Crystal	Space group	Case	Theory	Remark	Result	expt.
ordered PtGe0.25Si0.75	P2_1/m, No. 11	silver dopant on a platinum site (Ag_{Pt}) (next to 2 Ge, 4 Pt and 4 Si), 12.5% Ag substitution	PBE	-	near-Fermi-level density of states (DOS, window half-width ≈ 0.4 eV) 0.291 states/eV per atom	-
NiCrAs	P-62m, No. 189	gallium dopant on an arsenic site (Ga_{As}) (next to 3 Cr and 6 Ni), 1 in every 9 substituted	r2SCAN	doubtful: it includes the strain energy of another functional's geometry	substitutional energy 0.40 eV	-
Si2CGe(11-20) surface	P3m1, No. 156	thickness t = 5.1 Å	PBE	doubtful: it includes the strain energy of another functional's geometry	surface energy 0.50 J/m^2	-
ordered Sn0.5Si0.25Ge0.25Se2	P-1, No. 2	-	PBEsol	-	ΔH_f -0.15 eV per atom	-
vanadium diselenide	P-3m1, No. 164	free-standing 2D crystal, N = 4 layers	r2SCAN	not the ground state	near-Fermi-level density of states (DOS, window half-width ≈ 0.2 eV) 0.422 states/eV per atom; DOS spin polarization near E_F 46.25 %; largest local magnetic moment (spin contribution) 1.153 Bohr magnetons	-
wurtzite magnesium selenide	-	-	HSE06@PBE	-	calculated electronic band gap 3.57 eV	MgSe (zinc blende, F-43m): band gap 4.05 eV (300 K)
Nb2TaCN2(010) surface	Immm, No. 71	thickness t = 6.6 Å	r2SCAN+rVV10	-	WF 3.29 eV	-
ordered Sn0.25Si0.25Ge0.5	R3m, No. 160	bismuth dopant on a tin site (Bi_{Sn}), biaxially strained by +3% in the (0001) plane ({111} in cubic notation), substituted fraction 1/7	LDA	-	near-Fermi-level density of states (DOS, window half-width ≈ 0.4 eV) 0.144 states/eV per atom	-
MgO	Fm-3m	(110) surface, 12.0 Å film	PBEsol	-	EA 2.60 eV	MgO (Fm-3m): electron affinity 1 eV
TaAsP(110) surface	C2/m, No. 12	thickness t = 12.3 Å	PBEsol	-	WF 5.12 eV	-
hafnium diboride	-	(11-20)-oriented slab, ~8 Å thick	rev-vdW-DF2	-	WF 4.65 eV	-
ordered MgScIn0.5Ga0.5C2	I-42m, No. 121	-	rSCAN	-	effective mass of electrons 0.26 m_e	-
V3TiO8	Cm, No. 8	-	r2SCAN	doubtful: it includes the strain energy of another functional's geometry	ΔH_f -2.79 eV per atom	-
ordered MoSe1.5Te0.5	P3m1, No. 156	neutral tellurium interstitial (Te_{i}), relative to the pure elements, supercell of 24 atoms	PBE+D3(BJ)	doubtful: the cells may differ in a second way, such as a distortion that only some of them made, so their differences needn't come from the stated change	E_form 3.73 eV	-
YLa5O9	Cm, No. 8	phosphorus dopant on an oxygen site (P_{O}) (site 1 of 9), 1 in every 18 substituted	r2SCAN	doubtful: it includes the strain energy of another functional's geometry	substitutional energy 6.05 eV	-
ordered Hf0.25Ti0.75NCl	Cmm2, No. 35	-	PET-OMAD-S+D3(BJ) (machine-learned potential)	-	ΔH_f -1.76 eV per atom	-